Cu (Fm-3m), (331) surface, unreconstructed, vicinal to (111) by GGA-PBEsol (remark: not checked against measurements) → workfunction 4.54 eV; vs lab value: Cu (Fm-3m): work function 4.65 eV (clean metal electrode)
CuAl (1 1 0) (C2/m, No. 12), outer planes as cut: Cu/Al/Al/Al at depths of 0.0/0.5/0.9/1.4 Å, axes: 12.1 × 4.1 × 6.9 Å by r2SCAN+rVV10//rev-vdW-DF2 (remark: not checked against measurements) → workfunction 4.42 eV
Ru(0001) with 25% of its top-layer atoms replaced by Mn by r2SCAN+rVV10 (remark: the added element's arrangement is assumed) → workfunction 4.92 eV
Rh2Si (1 1 1) (Pnma, No. 62), outer planes as cut: Rh/Si/Si/Rh at depths of 0.0/0.1/0.3/0.9 Å, axes: 5.5 × 3.9 × 7.4 Å by rev-vdW-DF2 (remark: not checked against measurements) → workfunction 5.10 eV